Simulation summary

compound; symmetry; system; method; remark; result; lab value
BeBaO2; R-3c; Au(i); r²SCAN, against HSE06's band edges; -; "defect donor level below the conduction band edge 2.72 eV; acceptor level above the VBM 2.51 eV; deepest defect transition level, from the nearer of the VBM and CBM 2.51 eV"; -
Sn4LiSe8; R3m; -; r2SCAN; -; compression modulus 28 GPa; -
Ba25Ra7O32; R-3m; (01-12) surface; r2SCAN; -; surface energy σ 0.73 J/m²; -
MgLi2SiTe3Se; Pc; -; r2SCAN; -; average volume per atom 29.1 Å^3/atom; -
half-Heusler lithium zinc nitride; -; V(N)⁰, N-rich; r2SCAN; -; defect formation enthalpy ΔHf 2.45 eV; -
Ru3Y5; P63/mcm; (0001) surface; RPBE; on (0001), C next to Ru and Y, H to Ru; "activation barrier Ea for dissociating gaseous CH4 on the surface, calculated with the RPBE functional 0.66 eV; ETS for CH4 dissociation in RPBE 0.66 eV"; -
TiNaSiSb; P4/nmm; -; r²SCAN+rVV10; -; E_f -0.43 eV per atom; -
Al3Ca; R-3m; (01-15) surface; r2SCAN; -; work function 3.42 eV; -
L12 ZrAl3; Pm-3m; -; r2SCAN; -; "density ρ 4.19 g cm⁻³; energy relative to competing phases 24 meV/atom; energy of cohesion 4.62 eV per atom; electronic density of states at the Fermi level N(EF) 0.42 per eV per atom"; ZrAl3 (tetragonal, I4/mmm): density 4.1 g/cm³
GeNb2Te4; P21/c; -; r²SCAN+rVV10; -; calculated bandgap 0.00 eV; -
CoWSi; Pnma; -; r2SCAN; -; "density ρ 12.13 g cm⁻³; energy relative to competing phases 85 meV/atom; energy of cohesion 6.09 eV per atom; electronic density of states at the Fermi level N(EF) 0.47 per eV per atom"; -
AlInP2; Pmc21; -; derived from a search for surface states (r²SCAN); may differ on a face or cut of like energy; surface-to-bulk band gap ratio (semilocal DFT) 94 %; -
CdMg15O16; R-3m; -; HSE06; -; calculated bandgap 4.21 eV; -
Al2LiAsS2; Cmc21; -; r2SCAN; -; compression modulus 53 GPa; -
AlInN2; Pmc21; -; DD-RSH-CAM with spin-orbit coupling; -; calculated bandgap 2.92 eV; Al0.5In0.5N (alloy, wurtzite, P63mc): optical gap 2.56 eV (film, sputtered on sapphire, degenerate n-type 10^20-10^21 cm-3, Burstein-Moss shifted)
Ca2YHf3Sb6; C2/m; -; r2SCAN; -; average volume per atom 27.5 Å^3/atom; -
Ho3AcO12H12; P-6; -; r2SCAN; -; E_f -2.09 eV per atom; -
NiMg2N2; R-3m; -; r²SCAN+rVV10; -; "density ρ 3.40 g cm⁻³; energy relative to competing phases 103 meV/atom; energy of cohesion 4.17 eV per atom"; -
Au2Y; I4/mmm; -; r²SCAN with the RPA's correction; -; RPA-corrected average energy of a set of vacancies 1.71 eV; -
CsPt3In2Ga2; P4mm; -; r²SCAN+rVV10; -; compression modulus 26 GPa; -
Ru2SrAs2; I4/mmm; -; HSE06; -; "density ρ 7.52 g cm⁻³; energy relative to competing phases -138 meV/atom"; -
TiZr2GeO8; I-4; -; r2SCAN; -; E_f -3.17 eV per atom; -
SnAg10Pt5; R-3m; -; r2SCAN; -; E_f -0.07 eV per atom; -
Co3MgB2; P6/mmm; (21-31) surface, no spin; r2SCAN; -; surface energy σ 2.56 J/m²; -